* Ga₄SeS₃ (space group P3m1): PBE0@PBE calculated minimum direct band gap 2.863 eV
* gallium aluminum antimonide GaAl₄Sb₅ (space group I4̄): PET-OMAD-S+D3(BJ) (machine-learned potential) enthalpy of formation -0.04 eV per atom